* In2O3 in C2/m: PET-OMAD-S (machine-learned potential) lowest optical phonon at the zone centre (negative if imaginary) 62.85 cm⁻¹
* Sc$_{3}$Sb$_{2}$Se in Immm, -3.6% axial strain in the [100] direction: HSE06 lowest optical phonon at the zone centre (negative if imaginary) 64.35 cm⁻¹
* KAgSe in P63/mmc: r2SCAN lowest optical phonon at the zone centre (negative if imaginary) 45.49 cm⁻¹
* Cs3TaTe2Po2 in Fmm2, No. 42: PET-MAD-S 1.6 (machine-learned potential) lowest optical phonon at the zone centre (negative if imaginary) 24.51 cm⁻¹
* LiH$_{4}$WNS$_{4}$ in I$\bar{4}$: rev-vdW-DF2 lowest optical phonon at the zone centre (negative if imaginary) -196.8 cm⁻¹
* In$_{4}$AuCuSc$_{6}$ in I4/mmm, (001)-plane biaxial strain: -3%: r2SCAN lowest optical phonon at the zone centre (negative if imaginary) 32.83 cm⁻¹
* PtLi$_{2}$O$_{3}$ in C2/m, under 5 GPa pressure: r2SCAN+D3(BJ) lowest optical phonon at the zone centre (negative if imaginary) 163.0 cm⁻¹, mean electronic relative permittivity 5.077, long-wavelength refractive index (mean over directions) 2.253
* MoNb$_{4}$Ta in Cmmm, +1% axial strain in the [100] direction: PBEsol lowest optical phonon at the zone centre (negative if imaginary) 113.6 cm⁻¹